cluster of 4 palladium atoms on hydroxylated monoclinic HfO₂(1̄11) with terminal and bridging OH densities of 2.3 and 2.3 per nm², unreacted with the surface | r2SCAN+rVV10 (remark: this method missed its lab check; may include a change of the surface itself) | energy of the heaped or upright form less the flat-lying form -0.56 eV
Zn_6 on ML 1T-PtSe₂, unreacted with the surface | r2SCAN+rVV10 (remark: this method missed its lab check; a larger cell may hold a lower, longer shape; the flat form isn't level) | energy of the heaped or upright form less the flat-lying form 0.33 eV
Pt_3 cluster on monolayer MoSe₂, unreacted with the surface | r2SCAN+rVV10 (remark: this method missed its lab check) | energy of the heaped or upright form less the flat-lying form -0.57 eV
Pd_6 on ML 1T-HfS₂, unreacted with the surface | rev-vdW-DF2 (remark: the same calculation in r2SCAN+rVV10 missed its lab check; a larger cell may hold a lower, longer shape) | energy of the heaped or upright form less the flat-lying form 0.17 eV
rhenium cluster (n = 6) on a bare TiC(100) substrate, unreacted with the surface | r2SCAN+rVV10 (remark: this method missed its lab check) | energy of the heaped or upright form less the flat-lying form 1.45 eV